Computed values

## gaseous GeF(NH2)2⁻, singlet, anion of: diamidofluorogermanium
ωB97X-D3(BJ) results
Hirshfeld charge on Ge: -0.01 e
Hirshfeld charge on F: -0.40 e
charge on each amido ligand (Hirshfeld): -0.30 e

## amorphous gallium zinc oxide with an atomic Ga:Zn ratio of 2:1, Ga atom (bonded to 4 O; 3.55 Å from the defect) (the higher in coupling of 2 such) at an O vacancy holding two H (charge +2; as one H on metal and a hydroxyl; the missing O was bonded to 3 Ga; nearest metals Ga at 1.6 Å, Ga at 2.0 Å, Ga at 2.3 Å, Zn at 3.1 Å and Ga at 3.2 Å)
LAK on r2SCAN geometries results
remark: such values missed their lab check; a learned potential made the glass
NQCC C_Q for Ga-71: 20.0 MHz